Calculated properties

(101) surface of α-cristobalite SiO2 with 4.9 Q³ silanols/nm², band of the O-H stretch of hydrogen-bonded OH bonded to Si (the lower in wavenumber of 2 such; one mode per cell) at the reacting site before the step Ta-O-H* + HfCl4 → Ta-O-HfCl3* + HCl (earlier: TaCl5 binds at O-H and loses Cl as HCl, then H2O replaces the grafted group's Cl with OH, releasing HCl (four times)), cell covering 1.6 square nanometres by rev-vdW-DF2 (remark: not checked against measurements) => IR intensity per cell with the field normal to the surface 280 km/mol